Calculated properties

intermetallic NiCuPb2 (P-3m1), in the NiCuSb2 lattice
functional: r2SCAN
density of states within about 0.2 eV of the Fermi level: 0.431 states/eV per atom
mean Fermi velocity: 8.496 10⁵ m/s

intermetallic VMo (Cmmm)
functional: r2SCAN
density of states within about 0.2 eV of the Fermi level: 0.875 states/eV per atom
mean Fermi velocity: 5.199 10⁵ m/s
shear modulus (Hill average): 71.42 GPa
Young's modulus (Hill average): 194.5 GPa
Poisson's ratio (Hill average): 0.362
longitudinal speed of sound in a polycrystal: 6.250 km/s

Zr4TiHfN6 (zirconium titanium hafnium nitride) (P3m1)
functional: MS2
density of states within about 0.4 eV of the Fermi level: 0.326 states/eV per atom

RbTlS5 (rubidium thallium sulfide) (Cm)
functional: LDA
volume: 24.7 Å³/atom

Ta2Se3 (tantalum selenide) (P2_1/m), -1% (010) biaxial strain
functional: PET-OMat-S (machine-learned potential)
energy relative to the unstrained cell: 1.859 meV/atom
mean in-plane stress, positive in tension: -1.507 GPa

WNb3C3 (tungsten niobium carbide) (R3m)
functional: PBEsol
phonon-limited resistivity at 300 K: 35.5 μΩ cm

Ti3TaO (titanium tantalum oxide) (Pm-3m)
functional: HSE06
Poisson's ratio (Hill average): 0.286
longitudinal speed of sound in a polycrystal: 6.325 km/s
transverse speed of sound in a polycrystal: 3.465 km/s
elastic Debye temperature: 474.2 K

intermetallic Ta2NbW3 (Cmmm)
functional: MACE-MPA-0 (machine-learned potential)
bulk modulus: 292 GPa

BeCN2 (I-4m2)
functional: TM
computed band gap: 3.74 eV

In4AsPBi2 (I-4), +0.75% biaxial strain in the (001) plane
functional: r2SCAN
strain normal to the (001) plane: -0.849 %

KCuO (potassium copper oxide) (I4/mmm), -1.5% (001) biaxial strain
functional: PBEsol
computed band gap: 1.25 eV

LaCuSi2 (R-3m)
functional: PBEsol
elastic Debye temperature: 345.5 K